Calculated properties

compound, symmetry, case, functional, remark, result
"the aqueous oxidation of the Si-Si bond of SiF2-Si on an edge of a ten-atom cage cut from silicon and capped with H, as on a (100) face (a cluster model of silicon) by H2O2 with NH3", -, "3 further explicit waters, etchant at 1 mol/L, its parts already together, an alternative to the lowest path found, multistep oxidation", r2SCAN-D4/SMD//B3LYP-D4, this method missed its lab check, "overall free-energy barrier ΔG‡ (25 °C, largest climb from the reactants or any earlier minimum) 32.2 kJ/mol"
amorphous SiOₓ with x = 1.5 (modelled as Si44O66), -, "one He atom, at one cell's bottleneck, in a ring of 8 Si and 7 O atoms, centred 1.93 Å from the nearest atom of the undisturbed glass, closest contact He to O 2.25 Å", transition-state theory on r2SCAN+rVV10, not checked against measurements; the glass is a bond-switching model; uncertain by an order of magnitude or more; a real film may be far more permeable, "log10 permeability coefficient (mol m⁻¹ s⁻¹ Pa⁻¹) for that cell at 25 °C, dilute gas -21.6; log10 permeability coefficient (mol m⁻¹ s⁻¹ Pa⁻¹) for that cell at 200 °C, dilute gas -18.4; log10 permeability coefficient (mol m⁻¹ s⁻¹ Pa⁻¹) for that cell at 400 °C, dilute gas -16.8; log10 permeability coefficient (mol m⁻¹ s⁻¹ Pa⁻¹) for that cell at 900 °C, dilute gas -15.1"
the first intermediate in the aqueous cleavage of the Zr-O bond of Zr(OH)3-OZr(OH)3 (a cluster model of ZrO2) by HF, -, "1 further explicit water, etchant at 1 mol/L, a path on which the metal first binds the new group; at this point: with the bond whole and a new group other than water on the metal", ωB97M-V/SMD//B3LYP-D4, -, Wiberg bond index of the Zr–O bond to the leaving group 0.74; IAO net charge q(Zr) of the central atom 1.73 e; intrinsic atomic orbital (IAO) charge of the departing oxygen -0.85 e; Wiberg bond index (WBI) for the new Zr-F bond 0.59
TaN (tantalum(III) nitride), "P6̄m2, No. 187", "Brᵢ migration, equilibrium configuration Br replacing N (host N ejected), highest transition state on the [001] path, Br with 3 N and 6 Ta nearest neighbours", r2SCAN, -, closest Br-N contact 2.12 Å; closest Br-Ta contact 2.34 Å; d(Br–nearest ideal N site) 1.62 Å; Br jump distance 1.25 Å
GaN(101̄0) passivated with a single NH₂ on every outermost Ga and a single H on every outermost N, -, "etch step *Ga + *NH2 + HCl(g) + H2O(g) → *Ga-Cl + H2O(g) + NH3(g) (HCl turning NH2 into NH3, with H2O as the proton's relay), in-plane cell area of 0.99 nm²", r2SCAN+rVV10, -, ZPE contribution to E_coads of both molecules before reaction 0.10 eV; ΔZPE of reaction (isolated reactants to isolated products) 0.07 eV
bare Cu(111), -, "reaction Ti(NMe2)3* → Ti(NMe2)2* + NMe2* (further dissociation; following Ti(NMe2)4 → Ti(NMe2)3* + NMe2*; the grafted Ti is bonded to three Cu of the surface), 0.88 nm² cell", RPBE//r2SCAN+rVV10, not checked against measurements, ΔrE 2.02 eV
aqueous oxidation of the Si-Si bond of SiF3-SiH2PH2 (a cluster model of phosphorus-doped silicon) by HO2⁻, -, "stepwise oxidative pathway, 1 M etchant, 3 added explicit waters", LC-ωPBE-D3(BJ)/SMD//B3LYP-D4, this method missed its lab check, "overall free-energy barrier ΔG‡ (25 °C, largest climb from the reactants or any earlier minimum) 51.2 kJ/mol; log10(k_Eyring/s⁻¹) per bond at 25 °C with 1 mol/L etchant 3.8"
MoO₂Br₂* → MoO₂Br* + Br* over Si-terminated Mo₃Si(110) in the presence of 7.4 CH₃ per nm², -, A = 1.35 nm², RPBE//rev-vdW-DF2, "the layer has a lower arrangement that the search missed; the surface itself rearranges; the layer rearranges into a higher form than its reference, and a lower one may exist", "apparent activation barrier, referenced to the gas-phase reactant 3.43 eV; transition-state energy relative to that on the clean surface, both referenced to the gas phase 4.50 eV"
3C-carborundum, "F4̄3m, No. 216", "Mg_{Si} defect, spin-polarized, total moment 3 μB at charge state +1 and 2 μB at charge state 0", HSE06, such values missed their lab check, 0 K emission peak width (FWHM) for capture of a CBM electron by the +1 charge state 0.38 eV
"Te-doped BAs (F-43m, 5.7×10²⁰ cm⁻³, 1.56% of As sites substituted)", -, "periodically doped with neutral impurities, r2SCAN cell parameters from before doping, excluding SOC", r2SCAN, the same calculation in HSE06 missed its lab check, Fermi level position above the VBM 1.527 eV; conduction-electron optical mass m_opt 0.333 m_0; unscreened free-carrier plasma energy 1.54 eV
amorphous SiO₂ with an OH coverage of 4.1 nm⁻², -, "etch step (*O)2SiF2 + HF(g) + NH3(g) → (*O)SiF3 + *OH + NH3(g) (HF breaking the Si-O back bond, with NH3 as the proton's relay), starting geometry around one Si atom: Si-F bonds of 1.58 and 1.58 Å, Si-O bonds of 1.59 and 1.61 Å, in a cell of 1.45 nm²", HSE06-D3(BJ)//r2SCAN+rVV10, "r2SCAN+rVV10 missed its lab check on barriers; a barrierless path may exist; a higher saddle may lie on the way; one patch of a glass that a learned potential made; one site of one small amorphous model; the reference surface relaxed to a lower form; the saddle covers only a later part of the step; the surface is metastable, as it has a lower form", Ea from the initial state of the path 0.81 eV; transition-state energy relative to the separated reactants -1.04 eV
polar orthorhombic (Pca21) Hf0.5Zr0.5O2 with Ti on 12.5% of the cation sites, -, "(111) film at -2% biaxial strain, one quasi-random Hf14Zr14Ti4O64 cell, uniform polarization reversal with the polar and spacer layers swapping roles", r2SCAN+rVV10, this method missed its lab check; real films switch at far lower fields, "intrinsic Ec from the steepest slope of the path (forward) 9.6 MV/cm; Ec (intrinsic, max. path slope, backward) 9.9 MV/cm"
a-InGaZnO (In:Ga:Zn = 1:1:4), -, "Ga atom (bonded to 4 O; 3.72 Å from the defect) at an O vacancy holding one H (charge -1; as H on metal; the missing O was bonded to 1 Ga and 2 Zn; nearest metals Ga at 1.6 Å, Zn at 1.7 Å, Zn at 2.3 Å, Zn at 3.1 Å and Zn at 3.2 Å)", r2SCAN, "not checked against measurements; a learned potential made the glass; metals trap two of the electrons, and in HSE06 such forms are almost never as stable as charge +1; without the cell's charged background, about 0.2 eV higher per unit of positive charge; with the core hole its sign may differ", Ga 1s BE shift (initial state only) vs. mean Ga BE of the defect-free film 0.30 eV; initial-state Ga 1s core-level binding energy shift relative to the same atom in the defect-free structure 0.16 eV
intermediate in the aqueous cleavage of the Si-H bond of SiH(OH)2-H by water, -, "3 further explicit waters, in pure water, associative path; at this point: adduct", B3LYP-D4/C-PCM, -, interatomic distance r(Si-H) for the bond to the departing group 1.525 Å
AlGa₇As₈, "F4̄3m, No. 216", "Nᵢ defect, ordered alloy, chemical potentials referenced to the elemental phases", r2SCAN with HSE06 band edges, a lower state may be missing; not checked against measurements, ΔHf (EF = E_VBM + Eg/2) 2.29 eV; lowest-formation-energy charge state at midgap 0.00 e
hydroxylated monoclinic HfO₂(1̄11) slab carrying 2.3 bridging and 2.3 terminal OH groups per square nanometer, -, "band of the O-H stretch of hydrogen-bonded OH bonded to two Hf (the lower in wavenumber of 2 such; one mode per cell) at the reacting site after the step O-H* + Si2Cl6 → O-Si(SiCl3)Cl2* + HCl (SiCl3 = trichlorosilyl), simulation cell of 1.3 nm²", r2SCAN+rVV10, such values missed their lab check in r2SCAN+rVV10; the product may have lower forms, harmonic vibrational frequency 3249 cm^-1; ν̃_harm with H replaced by ²H 2368 cm^-1
transition state of the gas-phase ligand metathesis of AlH₂Cl with SiH₄ yielding AlH₃ and SiH₃Cl, -, singlet-state reaction, ωB97X-D3(BJ), -, magnitude of ν_imag 280 cm^-1; r_Al–Si (extra reactant–reactant bond) 2.92 Å; Mayer bond order (MBO) of the additional Al–Si bond linking the reactants 0.20; sum of Hirshfeld charges on the atoms of the first reactant 0.00 e
pristine TiN(100), -, "W atom (bonded to O and 4 Cl, and to N of the surface) of intact adsorbed WOCl4, adsorbed at a surface density of 0.86 × 10¹⁴ per cm²", PBEsol ΔSCF on r2SCAN+rVV10 geometries, "its lab check passed, but had no case like this; its calibration, in a metal, may not carry over; less sure for a transition metal in a compound", "EB(W 4f7/2) (EF = 0, calibrated to one experimental line) 32.89 eV"
unpassivated (010) face of β-Ga₂O₃, -, "ordered monolayer of the thiol C4H10S (R-SH → RS* + H*, R = butyl, H* on a surface anion), surface density 4.37 molecules per nm², 3 in each cell", rev-vdW-DF2, -, count of tail torsion angles in the gauche state 0 per cell; average number of bonds anchoring the adsorbate to the surface 1.33 per molecule; bond length ⟨r(S_mol–Ga_surf)⟩ 2.33 Å
a-InGaZnO (In:Ga:Zn = 2:1:3), -, "O atom (bonded to 1 In, 1 Ga and 1 Zn; 3.18 Å from the defect) at interstitial H (charge +1; as a hydroxyl; nearest metals Zn at 2.4 Å, In at 2.7 Å, In at 2.7 Å, Zn at 2.9 Å and Zn at 3.0 Å)", r2SCAN, "not checked against measurements; a learned potential made the glass; without the cell's charged background, about 0.2 eV higher per unit of positive charge; with the core hole its sign may differ", O 1s BE shift (initial state only) vs. mean O BE of the defect-free film -0.10 eV; initial-state O 1s core-level binding energy shift relative to the same atom in the defect-free structure 0.24 eV
amorphous In-Zn oxide (In:Zn = 2:1), -, "O atom (neighbours Zn at 1.98 Å (which has 5 O), In at 2.06 Å (5 O), In at 2.24 Å (6 O)), defect-free, quenched sample 3, 1 eV broadening, energy scale calibrated to ZnO's measured peak", r2SCAN with a full core hole, such values missed their lab check; a learned potential made the glass, "O K-edge absorption threshold (taken at a cross-section of 0.25 Mb) 531.04 eV; O K-edge XAS intensity-weighted average energy (IWAE, 528–548 eV) 538.09 eV; O K-edge XANES peak energy (peak 1 of 2) 534.4 eV; energy of the 2nd of 2 maxima in the oxygen K-edge X-ray absorption spectrum 538.5 eV"
gas-phase dissociative electron attachment e⁻ + SiF2(OtBu) → SiF(OtBu) + F⁻, -, -, CCSD(T)//ωB97X-D3(BJ), not checked against measurements, thermodynamic threshold energy at 0 K 1.17 eV
the gas-phase ligand exchange IrH3F3 + AlH3 → IrH4F2 + AlH2F, -, -, PW6B95-D3(BJ)//ωB97X-D3(BJ), "not checked against measurements; a species has a lower, rearranged form; strong spin-orbit coupling is left out; a species is a high-lying quartet, not what would really form", ΔH of reaction at 298 K -193.6 kJ/mol
an O vacancy near the interface of monoclinic HfO2(001) on amorphous SiO2, -, 0.7 Å into the monoclinic HfO2 from interface 1, TASK, one site in one model; the defect moves or rebonds away from this site; its rebonding leaves an atom further out short of a bond; the same calculation in HSE06 missed its lab check, (+2/0) charge transition level above the VBM of monoclinic HfO₂ 4.28 eV; (0/-1) charge transition level above the VBM of monoclinic HfO₂ 4.71 eV; (-1/-2) charge transition level above the VBM of monoclinic HfO₂ 4.82 eV
non-crystalline Ga-Zn oxide of metal composition Ga:Zn = 5:1, -, "O atom (bonded to 3 Ga; 3.79 Å from the defect) at interstitial H (charge -1; as a hydroxyl; nearest metals Zn at 2.3 Å, Ga at 2.3 Å, Ga at 2.4 Å, Ga at 2.7 Å and Ga at 3.0 Å)", r2SCAN, such values missed their lab check; a learned potential made the glass; metals trap two of the electrons; includes a lasting rearrangement of the glass, electric quadrupole coupling constant C_Q of the O-17 nucleus 4.09 MHz; asymmetry ηQ of the quadrupole coupling tensor 0.24
"breaking of the Ge-O bond in a cluster model of GeO, Ge(OH)-OGeOH, on reaction with HCl in the aqueous phase", -, "associative mechanism, 3 additional explicit waters, preformed etchant complex at 1 mol/L", ωB97M-V/SMD//B3LYP-D4, this method missed its lab check, electronic energy of the product complex relative to the isolated reactants -85.0 kJ/mol
isolated Pd adatom on a 1T-PtSe₂ monolayer, -, -, rev-vdW-DF2, the same calculation in r2SCAN+rVV10 missed its lab check on metal adatoms, adatom binding energy relative to the free atom (negative = bound) -2.457 eV
two-Si-coordinated N dangling bond with extra F near the interface of Si₃N₄ and the polar faces of GaN, -, "1.8 Å deep in a-Si₃N₄ on N-face GaN (0001̄), interface 2", HSE06, one site in one model; a metastable level; the glass itself may hold the carrier; a lower structure may be missing; the passivant doesn't stay bonded at the defect; the defect moves or rebonds away from this site; a nearby site is lower; a lower state of another sort isn't counted; this method missed its lab check, "trap energy ET − EV for the 0/-1 transition, with respect to the GaN valence band 0.44 eV"
"gas-phase oxidative addition Pt(CH₃)₂(cod) + PH₃ -> PtH(CH₃)₂(PH₂)(cod) (cod = 1,5-cyclooctadiene)", -, "cod: 1,5-cyclooctadiene", transition-state theory with Eckart tunneling on r2SCAN-D4//ωB97X-D3(BJ), the same calculation in ωB97M-V missed its lab check on rates; may be far slower at low pressure, log10(k∞/cm³ molecule⁻¹ s⁻¹) at 100 °C -26.0; log10(k∞/cm³ molecule⁻¹ s⁻¹) at 200 °C -23.5; log10(k∞/cm³ molecule⁻¹ s⁻¹) at 300 °C -21.9; log10(k∞/cm³ molecule⁻¹ s⁻¹) at 400 °C -20.7
Ga vacancy with added 3 H near the interface of pseudomorphic Al0.25Ga0.75N on GaN(0001), -, "4.2 Å into the Al0.25Ga0.75N from interface 1, the Ga face, (0001), of GaN against Al0.25Ga0.75N", HISS, one site in one model; the defect moves or rebonds away from this site; not checked against measurements, "binding energy relative to 3 free H atoms (positive if bound), Fermi level at the VBM of GaN 11.74 eV"
zinc-blende gallium monoarsenide, -, "Vac_{As}-Se_{As} associate, spin-polarized, total moment 0 μB at charge state 0 and 1 μB at charge state -1", r2SCAN, one charge is never the lowest (negative U); the same atoms are lower as another defect; it has rearranged away from the named sites; such values missed their lab check, structural relaxation energy of the q = -1 state from the atomic positions of the q = 0 state 0.82 eV
tetragonal strontium titanium trioxide, "I4/mcm, No. 140", "Tc_{Ti} defect, charge +3, atom: O with 1 Tc at 1.86 Å, 1 Ti at 2.16 Å and 4 Sr at 2.75 to 2.90 Å, 1.9 Å from the defect", HSE06 ΔSCF on r2SCAN geometries, such values missed their lab check, O 1s BE shift referenced to the same crystallographic site in the pristine host 0.82 eV; O 1s binding energy minus its site-averaged value in the defect-free lattice 0.83 eV